Computed values

tin germanide SnGe13 (Cm, #8), (010) in-plane biaxial strain of -3%, no out-of-plane cell relaxation
functional: PBE
calculated band gap: 0.0 eV

Fe (I4/mmm, #139), -1.6% axial strain in the [100] direction
functional: MEAM (force field)
remark: doubtful
energy relative to the unstrained cell: 1.260 meV/atom
uniaxial stress, positive in tension: -2.278 GPa

intermetallic MnCoNi6 (P4/mmm, #123), +1.5% axial strain in the [001] direction
functional: MEAM (force field)
energy relative to the unstrained cell: 1.118 meV/atom
uniaxial stress, positive in tension: 2.172 GPa

Sc2MgGeO6 (P2_1/c, #14)
functional: MACE-MPA-0 (machine-learned potential)
shear modulus (Hill average): 86.47 GPa
Young's modulus (Hill average): 219.8 GPa
Poisson's ratio (Hill average): 0.271
longitudinal speed of sound in a polycrystal: 7.784 km/s
transverse speed of sound in a polycrystal: 4.363 km/s
elastic Debye temperature: 663.6 K

intermetallic Ag2NiSn (Fm-3m, #225)
functional: PBEsol
formation energy: 0.1 eV/atom

NaLaRu2O6 (I-42m), +1.6% biaxial strain in the (001) plane, other dimensions held
functional: SevenNet-0 (machine-learned potential)
energy relative to the unstrained cell: 5.816 meV/atom
mean in-plane stress, positive in tension: 4.700 GPa

lutetium lanthanum ruthenium silicide LuLaRu6Si4 (P6/mmm, #191), 4.5 GPa
functional: revTPSS
calculated band gap: 0.0 eV

CuCs2PBr6 (P4/mmm, #123)
functional: SevenNet-l3i5 (machine-learned potential)
bulk modulus: 23 GPa